With DFT (r2SCAN), we obtain for V3CuSe6 (P-1) a density of 5.56 g/cm³, an energy above competing phases of 33 meV/atom, a cohesive energy of 4.11 eV/atom and a states at Fermi level of 0.23 per eV per atom.
With DFT (r2SCAN), we obtain for RuCo3La2 (C2/m) a density of 8.72 g/cm³, an energy above competing phases of 151 meV/atom, a cohesive energy of 4.73 eV/atom and a states at Fermi level of 0.74 per eV per atom.
Calculations on Ga5Si (C2/c) with DFT (r2SCAN) yield a density of 5.49 g/cm³, an energy above competing phases of 192 meV/atom, a cohesive energy of 2.95 eV/atom and a states at Fermi level of 0.29 per eV per atom.
Calculations on NiLi5N2 (P-3m1) with DFT (PBEsol) yield a density of 2.36 g/cm³, an energy above competing phases of 27 meV/atom and a states at Fermi level of 0.28 per eV per atom.